{"formula": "HZO (HfZrO4)", "sg": "Pc", "case": "(La_Zr + W_Hf) complex, polar orthorhombic phase, Hf and Zr in alternate (001) planes, charge 0, spin 1/2, about C1 symmetry, nucleus: Zr with 7 O at 2.03 to 2.26 Å, 3.48 Å from the atom with the most spin", "xc": "r2SCAN on HSE06 geometries", "remark": "hardly checked against measurements for such a metal; the isotropic part is numerically unsure by about 3 MHz; the isotropic part lacks core polarization; in a test radical the isotropic part was over 25% off the all-electron value", "isotropic ⁹¹Zr hyperfine coupling a [MHz]": -8.44}
{"formula": "m-zirconia", "case": "(Al_Zr + V_O) complex, charge 0, spin 1/2, on the O site with 3 Zr at a mean 2.09 Å, about C1 symmetry, nucleus: Zr with 6 O at 2.04 to 2.29 Å, 3.45 Å from the atom with the most spin", "xc": "HSE06 hybrid DFT", "remark": "hardly checked against measurements for such a metal; much of the isotropic part may be the PAW potential's error; the isotropic part is numerically unsure by about 3 MHz; the orbital term is left out, and may be large; the isotropic part lacks core polarization", "isotropic ⁹¹Zr hyperfine coupling a [MHz]": -53.2}
{"formula": "α-alumina", "sg": "R-3c", "case": "(Zr_Al + Zr_Al) complex, charge +1, spin 1/2, about D3 symmetry, nucleus: Zr with 6 O at 2.02 to 2.16 Å, part of the defect and with the most spin, mean of 2 alike", "xc": "HSE06 hybrid DFT", "remark": "hardly checked against measurements for such a metal; much of the isotropic part may be the PAW potential's error; the isotropic part is numerically unsure by about 3 MHz; the orbital term is left out, and may be large; the isotropic part lacks core polarization", "isotropic ⁹¹Zr hyperfine coupling a [MHz]": 28.8}